DFT results

compound & space group & method & remark & formation energy [eV atom⁻¹] \\
\hline
ZrTiAs & I4/mmm, #139 & r2SCAN+SOC & doubtful: it includes the strain energy of another functional's geometry & -1.12 \\
V3TeSe5 & Cm & rev-vdW-DF2 & - & -0.67 \\
Ba$_2$MgF$_6$ & P$\bar{3}$m1, #164 & vdW-DF2 & doubtful: it includes the strain energy of another functional's geometry & -4.11 \\
Cu$_6$AuSn & P$\bar{6}$m2, #187 & LDA & doubtful: it includes the strain energy of another functional's geometry & 0.02 \\